Relaxed structures from a DFT study of B on Si's site at the Si core of the Frank partial of vacancy type in SiC (P63mc)

They can include metastable forms and reference structures, such as a clean host or a free molecule. Learned potentials proposed many of the starting structures, and made any amorphous part.

The defect in the dipole's cell (BC360Si359, charge +1), relaxed in r2SCAN:
720
Lattice="15.9459 -19.0004 0.0069 16.0182 19.0004 0.1043 0 0 12.3107" pbc="T T T"
C 15.935 -9.08 0.031
Si 19.474 -8.435 0.047
C 14.193 -6.494 0.048
C 21.255 -8.992 0.052
Si 24.799 -8.026 0.067
C 19.478 -6.55 0.067
Si 15.979 -5.933 0.064
Si 21.232 -5.867 0.071
Si 26.501 -5.217 0.079
C 16.026 -4.063 0.096
C 21.24 -4.008 0.086
C 10.709 -3.71 0.064
Si 17.788 -3.442 0.099
Si 12.549 -3.338 0.097
Si 22.976 -3.314 0.073
C 26.457 -3.266 0.084
C 17.864 -1.568 0.13
C 23.12 -1.451 0.121
Si 16.127 -0.937 0.146
Si 21.332 -0.946 0.118
C 8.993 2.866 0.117
C 19.486 3.419 0.136
Si 10.737 3.749 0.15
Si 21.241 3.983 0.122
Si 16.03 4.058 0.142
C 10.692 5.609 0.113
Si 7.124 5.751 0.066
C 21.276 5.842 0.103
C 16.011 5.932 0.116
Si 12.459 6.38 0.114
Si 17.77 6.571 0.108
C 7.131 7.659 0.064
C 12.469 8.26 0.094
C 17.769 8.463 0.088
Si 10.66 8.691 0.086
Si 15.991 9.08 0.089
C 10.663 10.575 0.069
C 12.692 -1.512 0.177
Si 10.982 -0.87 0.229
C 16.123 0.929 0.176
C 21.21 0.895 0.197
Si 19.498 1.547 0.172
Si 14.388 1.551 0.197
C 14.294 3.411 0.154
C 11.047 0.919 0.287
Si 9.227 1.026 0.394
Si 6.365 0.231 1.224
C 4.501 -0.357 1.35
C 8 -3.32 1.407
Si 4.464 -2.307 1.422
Si 0.823 0.325 1.435
C 16.797 -16.752 1.478
C 18.625 -14.199 1.523
C 13.227 -14.054 1.51
Si 15.04 -13.493 1.519
Si 20.415 -13.515 1.549
C 15.039 -11.579 1.545
C 9.731 -11.115 1.523
Si 13.285 -10.83 1.538
C 7.946 -8.393 1.504
Si 11.514 -8.152 1.54
C 6.166 -5.677 1.479
Si 7.972 -5.226 1.464
C 2.633 -2.902 1.451
C 23.962 0.619 1.523
C 6.356 2.286 1.48
Si 2.682 2.881 1.474
C 20.405 -11.586 1.574
Si 18.612 -10.995 1.562
C 18.599 -9.098 1.579
C 13.264 -8.94 1.556
C 23.928 -8.739 1.601
Si 16.83 -8.46 1.576
Si 22.125 -8.293 1.594
C 16.841 -6.572 1.599
C 22.127 -6.42 1.606
C 11.518 -6.271 1.556
Si 18.606 -5.941 1.608
Si 13.338 -5.835 1.589
Si 23.879 -5.667 1.601
C 18.637 -4.068 1.633
C 13.396 -3.986 1.632
C 23.863 -3.84 1.599
Si 15.18 -3.421 1.641
Si 20.387 -3.413 1.631
Si 9.819 -3.012 1.607
C 29.12 -2.932 1.58
Si 25.403 -2.699 1.594
B 23.838 -1.019 1.575
C 30.925 -0.304 1.557
Si 27.578 0.56 1.561
C 27.337 2.466 1.589
Si 29.226 3.026 1.593
Si 8.044 3.311 1.631
Si 23.872 3.778 1.58
C 8.034 5.222 1.617
C 23.932 5.623 1.604
C 18.642 5.929 1.649
Si 25.75 5.989 1.608
Si 9.781 6.103 1.644
Si 20.415 6.504 1.637
C 9.8 7.988 1.627
Si 7.985 8.382 1.605
C 15.123 8.427 1.631
C 20.42 8.386 1.621
Si 23.994 8.718 1.613
Si 13.328 8.948 1.629
Si 18.656 9.076 1.623
C 13.317 10.851 1.61
C 18.644 10.974 1.607
Si 11.507 11.316 1.604
Si 22.203 11.413 1.604
Si 16.86 11.632 1.606
C 11.492 13.239 1.593
C 16.845 13.555 1.589
Si 13.22 14.084 1.588
Si 18.643 14.171 1.581
Si 14.986 16.746 1.567
C 15.275 -1.556 1.685
C 20.468 -1.55 1.663
Si 13.549 -0.916 1.714
Si 18.719 -0.944 1.674
C 13.57 0.926 1.747
C 18.694 0.923 1.721
Si 22.14 1.437 1.689
Si 16.956 1.561 1.715
C 11.681 3.323 1.7
C 22.108 3.301 1.651
C 16.896 3.438 1.683
Si 13.411 3.993 1.689
Si 18.639 4.054 1.673
C 13.373 5.845 1.657
Si 15.125 6.539 1.651
C 9.952 -1.18 1.797
Si 11.83 1.508 1.801
C 8.767 -0.069 2.044
C 7.287 -0.561 2.612
Si 7.184 -2.511 2.902
Si 3.582 0.306 2.924
C 14.063 -16.691 3.024
Si 15.902 -16.09 3.025
Si 8.847 -7.852 3.042
C 8.833 -5.954 3.021
Si 5.316 -4.949 3.01
C 5.349 -3.004 2.971
C 1.734 -0.324 2.966
C 3.596 2.238 3.004
Si 5.415 2.911 3.028
C 15.921 -14.172 3.053
Si 17.724 -13.552 3.065
Si 12.384 -13.305 3.057
C 17.72 -11.637 3.094
C 12.381 -11.398 3.074
Si 15.946 -10.972 3.089
Si 21.269 -10.88 3.12
Si 10.637 -10.575 3.063
C 15.935 -9.079 3.107
C 21.255 -8.991 3.126
C 10.6 -8.686 3.072
Si 14.178 -8.371 3.101
Si 19.475 -8.435 3.124
Si 24.799 -8.026 3.138
C 14.194 -6.494 3.125
C 19.479 -6.549 3.143
C 24.801 -6.152 3.137
Si 15.98 -5.933 3.141
Si 21.234 -5.866 3.146
Si 10.661 -5.574 3.095
Si 26.505 -5.218 3.12
C 10.709 -3.711 3.142
Si 22.982 -3.318 3.127
C 26.466 -3.264 3.104
Si 28.168 -2.364 3.117
C 23.131 -1.453 3.055
C 28.149 -0.274 3.107
Si 30.055 0.365 3.113
Si 24.599 1.281 3.081
C 24.68 3.077 3.142
C 5.389 4.873 3.08
C 26.599 5.224 3.146
Si 7.124 5.751 3.143
Si 23.075 6.323 3.146
C 7.131 7.659 3.141
C 10.663 10.575 3.142
C 21.306 10.843 3.144
C 15.976 10.983 3.148
Si 14.176 11.555 3.145
Si 19.54 11.585 3.143
C 14.151 13.497 3.13
C 19.531 13.505 3.124
Si 15.933 14.184 3.125
C 15.911 16.117 3.108
Si 17.739 16.748 3.093
C 16.026 -4.063 3.174
C 21.244 -4.006 3.164
Si 17.789 -3.442 3.177
Si 12.548 -3.338 3.175
C 17.867 -1.568 3.212
Si 16.129 -0.938 3.225
Si 21.36 -0.945 3.2
Si 19.569 1.547 3.248
C 8.993 2.866 3.195
Si 26.552 3.316 3.161
C 14.296 3.411 3.232
C 19.503 3.415 3.21
Si 10.736 3.75 3.227
Si 21.26 3.967 3.195
Si 16.033 4.057 3.219
C 10.691 5.609 3.19
C 21.284 5.831 3.17
C 16.011 5.931 3.193
Si 12.458 6.38 3.192
Si 17.77 6.57 3.184
C 23.079 8.196 3.15
C 12.468 8.26 3.172
C 17.769 8.462 3.165
Si 10.661 8.691 3.163
Si 21.322 8.953 3.155
Si 15.992 9.079 3.166
C 12.691 -1.513 3.255
Si 10.981 -0.87 3.306
C 16.128 0.928 3.254
C 21.349 0.906 3.278
Si 14.391 1.55 3.275
C 11.045 0.919 3.365
Si 9.226 1.026 3.472
Si 6.364 0.231 4.303
C 4.5 -0.357 4.429
Si 7.971 -5.226 4.542
C 8 -3.32 4.485
C 2.633 -2.902 4.53
Si 4.463 -2.307 4.501
Si 0.82 0.325 4.521
C 25.373 0.394 4.498
C 16.796 -16.752 4.558
C 18.625 -14.199 4.601
C 13.24 -14.042 4.588
Si 15.041 -13.486 4.598
Si 20.415 -13.515 4.626
C 15.044 -11.573 4.623
C 9.734 -11.107 4.6
Si 18.612 -10.995 4.64
Si 13.288 -10.827 4.617
C 13.265 -8.938 4.632
C 7.946 -8.392 4.581
Si 11.514 -8.151 4.617
C 11.518 -6.271 4.634
C 6.166 -5.677 4.556
Si 24.214 -1.138 4.575
C 30.927 -0.308 4.649
Si 27.269 0.525 4.625
C 6.356 2.286 4.558
Si 2.68 2.881 4.553
Si 14.985 16.746 4.647
C 20.405 -11.586 4.651
C 18.599 -9.097 4.657
C 23.927 -8.739 4.677
Si 16.831 -8.459 4.653
Si 22.12 -8.303 4.672
C 16.843 -6.571 4.677
C 22.117 -6.436 4.684
Si 18.609 -5.939 4.685
Si 13.338 -5.835 4.666
Si 23.864 -5.708 4.677
C 18.643 -4.066 4.71
C 13.396 -3.987 4.71
C 23.841 -3.891 4.675
Si 15.179 -3.421 4.718
Si 20.394 -3.408 4.707
Si 9.819 -3.012 4.684
Si 25.496 -2.977 4.669
C 29.118 -2.934 4.659
C 20.488 -1.544 4.741
Si 18.732 -0.943 4.749
C 27.388 2.512 4.669
Si 29.211 3.032 4.677
Si 8.044 3.311 4.708
Si 23.87 3.811 4.696
Si 18.646 4.052 4.748
C 8.034 5.222 4.694
C 23.935 5.645 4.681
C 13.373 5.844 4.734
C 18.645 5.927 4.724
Si 25.754 6 4.694
Si 9.781 6.103 4.721
Si 15.125 6.539 4.728
Si 20.418 6.5 4.71
C 9.8 7.988 4.704
Si 7.986 8.381 4.682
C 15.123 8.427 4.708
C 20.421 8.383 4.695
Si 23.995 8.72 4.69
Si 13.328 8.948 4.707
Si 18.657 9.075 4.699
C 13.317 10.851 4.687
C 18.644 10.974 4.684
Si 11.506 11.315 4.675
Si 22.203 11.414 4.681
Si 16.86 11.632 4.684
C 11.488 13.242 4.658
C 16.844 13.556 4.667
Si 13.218 14.085 4.666
Si 18.642 14.172 4.659
C 15.274 -1.557 4.762
Si 13.548 -0.917 4.791
C 13.569 0.926 4.822
C 18.726 0.926 4.785
Si 16.973 1.561 4.782
C 11.681 3.323 4.777
C 16.902 3.437 4.757
C 22.097 3.353 4.751
Si 13.411 3.992 4.765
C 9.951 -1.18 4.875
Si 11.83 1.508 4.878
Si 22.193 1.51 4.878
C 8.766 -0.069 5.122
C 7.286 -0.561 5.69
C 5.349 -3.005 6.049
Si 7.184 -2.512 5.98
C 1.731 -0.326 6.048
Si 3.579 0.306 6.003
Si 24.527 1.246 5.96
C 14.055 -16.693 6.101
Si 15.889 -16.095 6.104
C 15.92 -14.174 6.131
Si 17.722 -13.554 6.144
Si 12.387 -13.3 6.133
Si 10.639 -10.572 6.143
Si 8.847 -7.851 6.12
C 8.833 -5.953 6.098
Si 5.315 -4.949 6.088
C 3.595 2.238 6.083
Si 5.414 2.91 6.106
C 17.72 -11.638 6.172
C 12.385 -11.391 6.152
Si 15.947 -10.97 6.167
Si 21.269 -10.882 6.199
C 15.936 -9.077 6.186
C 21.254 -8.995 6.206
C 10.6 -8.684 6.15
Si 14.179 -8.37 6.179
Si 19.475 -8.434 6.202
Si 24.799 -8.034 6.219
C 14.194 -6.493 6.203
C 19.48 -6.547 6.222
C 24.8 -6.162 6.218
Si 15.981 -5.933 6.219
Si 21.236 -5.865 6.224
Si 10.661 -5.574 6.172
Si 26.519 -5.26 6.215
C 21.253 -3.997 6.24
C 10.709 -3.71 6.22
Si 22.992 -3.318 6.209
C 26.492 -3.323 6.212
Si 28.165 -2.344 6.197
C 23.164 -1.407 6.181
C 28.097 -0.271 6.164
Si 29.988 0.356 6.185
C 24.702 3.072 6.193
Si 26.553 3.321 6.218
C 5.389 4.873 6.158
C 26.604 5.238 6.225
Si 7.124 5.751 6.221
Si 23.073 6.33 6.228
C 7.131 7.658 6.219
C 23.079 8.201 6.229
C 12.47 8.259 6.249
C 17.77 8.463 6.241
Si 10.662 8.69 6.24
Si 21.322 8.955 6.232
Si 15.992 9.079 6.243
C 10.665 10.574 6.22
C 21.305 10.844 6.221
C 15.975 10.983 6.226
Si 14.174 11.554 6.223
Si 19.539 11.585 6.22
C 14.148 13.497 6.209
C 19.53 13.505 6.201
Si 15.931 14.185 6.204
C 15.908 16.117 6.188
Si 17.736 16.748 6.172
C 16.028 -4.062 6.251
Si 17.792 -3.44 6.253
Si 12.548 -3.338 6.253
C 17.871 -1.566 6.284
C 12.69 -1.513 6.332
Si 16.131 -0.938 6.299
Si 21.361 -0.92 6.28
C 16.133 0.929 6.321
Si 14.393 1.55 6.346
Si 19.554 1.551 6.339
C 8.993 2.867 6.273
C 14.296 3.411 6.307
C 19.495 3.42 6.293
Si 10.736 3.75 6.304
Si 21.246 3.987 6.287
Si 16.033 4.057 6.293
C 10.691 5.609 6.268
C 21.278 5.846 6.254
C 16.012 5.931 6.268
Si 12.459 6.379 6.269
Si 17.771 6.571 6.26
Si 10.981 -0.87 6.384
C 11.045 0.919 6.441
C 21.307 0.916 6.397
Si 9.226 1.026 6.549
Si 6.364 0.231 7.38
C 4.5 -0.358 7.507
C 16.791 -16.754 7.635
C 6.166 -5.677 7.634
Si 7.972 -5.226 7.619
C 8 -3.32 7.563
C 2.632 -2.903 7.608
Si 4.463 -2.307 7.578
Si 0.802 0.324 7.596
C 25.27 0.449 7.563
C 6.355 2.286 7.636
Si 2.675 2.879 7.63
C 18.623 -14.201 7.679
C 13.237 -14.042 7.665
Si 15.038 -13.488 7.674
Si 20.414 -13.516 7.704
C 15.044 -11.573 7.7
C 20.405 -11.587 7.729
C 9.732 -11.105 7.678
Si 18.612 -10.996 7.717
Si 13.289 -10.825 7.695
C 18.599 -9.097 7.735
C 13.265 -8.936 7.711
Si 16.831 -8.458 7.731
C 7.946 -8.39 7.659
Si 22.12 -8.304 7.749
Si 11.514 -8.151 7.696
C 11.518 -6.27 7.712
Si 13.338 -5.835 7.744
C 29.111 -2.931 7.741
Si 24.221 -1.113 7.719
C 30.902 -0.307 7.72
Si 27.198 0.527 7.679
C 27.373 2.515 7.741
Si 29.197 3.027 7.747
C 16.843 13.556 7.745
Si 13.217 14.087 7.746
Si 18.641 14.171 7.737
Si 14.976 16.751 7.726
C 23.926 -8.742 7.757
C 16.843 -6.57 7.755
C 22.117 -6.436 7.761
Si 18.609 -5.938 7.763
Si 23.863 -5.706 7.757
C 18.644 -4.065 7.786
C 13.396 -3.986 7.787
C 23.838 -3.882 7.756
Si 15.18 -3.42 7.795
Si 20.394 -3.407 7.785
Si 9.819 -3.012 7.762
Si 25.493 -2.974 7.755
C 15.275 -1.556 7.836
C 20.491 -1.544 7.813
Si 18.728 -0.941 7.825
Si 8.044 3.311 7.786
C 16.893 3.438 7.834
C 22.089 3.356 7.83
Si 23.874 3.788 7.752
Si 13.411 3.992 7.842
Si 18.635 4.056 7.826
C 8.034 5.222 7.772
C 23.935 5.635 7.753
C 13.373 5.844 7.812
C 18.641 5.932 7.802
Si 25.753 6 7.768
Si 9.781 6.103 7.799
Si 15.126 6.538 7.805
Si 20.412 6.511 7.789
C 9.801 7.988 7.782
Si 7.985 8.379 7.761
C 15.124 8.425 7.786
C 20.418 8.391 7.774
Si 23.995 8.723 7.768
Si 13.33 8.945 7.784
Si 18.655 9.078 7.777
C 13.319 10.847 7.765
C 18.642 10.976 7.762
Si 11.51 11.306 7.76
Si 22.203 11.414 7.759
Si 16.859 11.633 7.761
C 11.494 13.224 7.751
Si 13.549 -0.916 7.867
C 13.57 0.926 7.895
C 18.697 0.925 7.863
Si 16.957 1.561 7.859
C 11.682 3.323 7.854
C 9.951 -1.18 7.952
Si 11.83 1.508 7.953
Si 22.161 1.511 7.999
C 8.767 -0.069 8.199
C 7.287 -0.561 8.768
C 5.349 -3.005 9.127
Si 7.185 -2.512 9.057
C 1.727 -0.326 9.12
Si 3.578 0.305 9.079
Si 24.462 1.256 9.053
C 14.046 -16.694 9.177
Si 15.883 -16.097 9.178
C 15.918 -14.175 9.209
Si 17.72 -13.555 9.221
Si 12.384 -13.301 9.206
C 17.72 -11.638 9.249
C 12.385 -11.391 9.229
Si 15.946 -10.971 9.244
Si 10.639 -10.574 9.22
C 10.6 -8.684 9.229
Si 8.847 -7.852 9.198
C 8.833 -5.953 9.176
Si 5.315 -4.949 9.166
C 28.049 -0.268 9.246
C 3.594 2.237 9.159
Si 5.414 2.91 9.184
C 5.388 4.873 9.236
Si 17.734 16.747 9.249
Si 21.268 -10.883 9.277
C 15.936 -9.078 9.263
C 21.254 -8.995 9.283
Si 14.178 -8.37 9.257
Si 19.474 -8.435 9.28
Si 24.798 -8.034 9.297
C 14.194 -6.493 9.281
C 19.479 -6.548 9.299
C 24.798 -6.162 9.295
Si 15.98 -5.933 9.297
Si 21.234 -5.867 9.303
Si 10.661 -5.574 9.25
Si 26.516 -5.259 9.299
C 16.027 -4.062 9.328
C 21.248 -4.001 9.318
C 10.709 -3.71 9.297
Si 17.79 -3.441 9.33
Si 12.549 -3.338 9.33
Si 22.985 -3.316 9.3
C 26.485 -3.326 9.294
Si 28.151 -2.339 9.276
C 23.147 -1.412 9.295
Si 29.962 0.357 9.252
C 24.696 3.079 9.273
Si 26.541 3.32 9.282
C 26.602 5.238 9.302
C 10.692 5.609 9.346
Si 7.124 5.751 9.299
C 16.011 5.932 9.348
C 21.273 5.856 9.328
Si 23.071 6.328 9.299
Si 12.46 6.379 9.347
Si 17.769 6.572 9.339
C 7.131 7.658 9.298
C 23.079 8.2 9.304
C 12.47 8.259 9.327
C 17.77 8.464 9.32
Si 10.662 8.69 9.32
Si 21.321 8.955 9.311
Si 15.991 9.08 9.321
C 10.665 10.574 9.303
C 21.305 10.844 9.3
C 15.975 10.983 9.304
Si 14.174 11.554 9.302
Si 19.539 11.585 9.298
C 14.147 13.497 9.287
C 19.531 13.505 9.279
Si 15.93 14.185 9.282
C 15.906 16.117 9.265
C 17.867 -1.567 9.359
C 12.692 -1.512 9.409
Si 16.128 -0.937 9.375
Si 21.345 -0.923 9.364
C 16.121 0.929 9.399
Si 14.387 1.551 9.424
Si 19.513 1.551 9.414
C 8.993 2.867 9.35
C 14.293 3.411 9.385
C 19.482 3.423 9.367
Si 10.737 3.749 9.382
Si 21.232 4 9.355
Si 16.029 4.058 9.372
Si 10.982 -0.87 9.461
C 11.047 0.919 9.519
C 21.241 0.909 9.471
Si 9.227 1.026 9.627
Si 6.365 0.231 10.457
C 8.001 -3.32 10.641
C 4.501 -0.358 10.582
C 16.791 -16.754 10.711
C 13.234 -14.046 10.742
Si 15.036 -13.49 10.75
C 7.946 -8.393 10.737
C 6.166 -5.677 10.712
Si 7.972 -5.226 10.697
C 2.633 -2.903 10.684
Si 4.463 -2.307 10.655
Si 0.81 0.325 10.667
C 25.233 0.445 10.705
C 6.356 2.286 10.713
Si 2.677 2.88 10.707
C 18.623 -14.2 10.756
Si 20.414 -13.515 10.782
C 15.042 -11.575 10.777
C 20.405 -11.586 10.808
C 9.733 -11.11 10.756
Si 18.612 -10.996 10.795
Si 13.287 -10.828 10.772
C 18.599 -9.098 10.813
C 13.265 -8.938 10.789
C 23.927 -8.739 10.836
Si 16.83 -8.46 10.809
Si 22.119 -8.303 10.828
Si 11.514 -8.152 10.774
C 16.841 -6.572 10.833
C 22.116 -6.436 10.84
C 11.518 -6.271 10.79
Si 18.607 -5.941 10.842
Si 13.338 -5.835 10.822
Si 23.861 -5.705 10.836
C 23.834 -3.889 10.837
Si 9.819 -3.012 10.84
Si 25.482 -2.964 10.837
C 29.109 -2.93 10.818
C 30.904 -0.309 10.784
Si 27.162 0.541 10.763
C 27.366 2.511 10.815
Si 29.191 3.026 10.817
Si 23.86 3.801 10.813
C 8.034 5.222 10.85
C 23.93 5.642 10.829
Si 25.751 5.994 10.842
Si 7.986 8.381 10.839
Si 23.995 8.718 10.846
C 13.316 10.851 10.844
C 18.643 10.975 10.84
Si 11.506 11.316 10.844
Si 22.203 11.413 10.837
Si 16.859 11.632 10.839
C 11.486 13.241 10.841
C 16.844 13.555 10.822
Si 13.214 14.087 10.824
Si 18.642 14.171 10.814
Si 14.975 16.746 10.802
C 18.638 -4.069 10.864
C 13.396 -3.986 10.865
Si 15.18 -3.42 10.873
Si 20.387 -3.415 10.863
C 15.275 -1.555 10.915
C 20.47 -1.557 10.886
Si 24.185 -1.122 10.858
Si 13.549 -0.916 10.945
Si 18.716 -0.943 10.902
C 18.67 0.924 10.941
Si 16.942 1.561 10.939
Si 8.045 3.311 10.864
C 11.681 3.323 10.933
C 16.89 3.439 10.914
C 22.071 3.374 10.889
Si 13.411 3.992 10.921
Si 18.633 4.057 10.905
C 13.373 5.844 10.89
C 18.64 5.932 10.881
Si 9.781 6.103 10.877
Si 15.125 6.539 10.884
Si 20.413 6.507 10.87
C 9.8 7.988 10.86
C 15.123 8.427 10.864
C 20.419 8.388 10.854
Si 13.328 8.948 10.862
Si 18.656 9.076 10.856
C 9.952 -1.18 11.03
C 13.57 0.927 10.977
Si 11.83 1.508 11.033
Si 22.094 1.528 11.02
C 8.768 -0.069 11.277
C 7.287 -0.561 11.845
Si 7.185 -2.511 12.135
Si 24.264 1.301 12.065
Si 5.316 -4.949 12.243
C 5.349 -3.005 12.204
C 1.732 -0.325 12.195
Si 3.581 0.306 12.154
C 3.596 2.238 12.236
C 14.052 -16.692 12.252
Si 15.897 -16.091 12.255
C 15.918 -14.174 12.286
Si 17.723 -13.554 12.298
Si 12.377 -13.308 12.28
C 17.719 -11.638 12.327
C 12.382 -11.398 12.307
Si 15.945 -10.973 12.321
Si 10.637 -10.576 12.297
C 10.6 -8.686 12.306
Si 14.178 -8.371 12.334
Si 8.847 -7.853 12.276
C 8.833 -5.954 12.254
Si 10.661 -5.574 12.328
C 28.073 -0.274 12.308
Si 30.031 0.368 12.323
Si 5.415 2.91 12.261
C 24.68 3.078 12.336
Si 26.518 3.298 12.336
C 5.389 4.873 12.313
C 15.91 16.117 12.34
Si 17.737 16.748 12.325
Si 21.269 -10.88 12.355
C 24.799 -6.153 12.375
Si 28.151 -2.36 12.356
C 26.599 5.218 12.383
Si 23.073 6.321 12.38
C 23.079 8.194 12.385
Si 21.322 8.953 12.39
C 21.306 10.843 12.378
C 15.975 10.983 12.381
Si 14.175 11.555 12.378
Si 19.54 11.584 12.376
C 14.15 13.497 12.363
C 19.531 13.505 12.356
Si 15.933 14.184 12.358
